monoclinic ordered Sn0.25Ge0.75C [Pm, No. 6], Al_Ge center (site 1 of 3), 1 out of 12; DFT (r2SCAN); substitution energy -0.93 eV
L12 Ni3Fe [Pm-3m, No. 221]; DFT-PBEsol; electronic density of states near the Fermi level (within about 0.2 eV) 0.718 states/eV per atom; average v_F 3.074 10⁵ m/s; spin polarization P close to the Fermi level -57.17 %; maximum site-projected spin moment 2.866 μ_B; vs experiment: ordered moment 3.1 μB (single crystal, for Fe, 300 K, atomically ordered, neutron scattering)
rhombohedral In2CS(11-20) surface [R3m, No. 160], film thickness 3.8 Å; DFT-PBEsol; calculated bandgap energy 1.06 eV
cubic IrCoAl2 [Fm-3m, No. 225]; DFT-PBEsol; cell volume per atom 12.4 Å³/atom